- Mg2ZnO3 (P-6m2): r²SCAN volume 11.1 Å³/atom
- monoclinic ordered ZnTe$_{0.75}$S$_{0.25}$ (Cc, #9), ordered P1 structure with 42% unlike-atom pairs: Stillinger-Weber (force field) volume 26.1 Å³/atom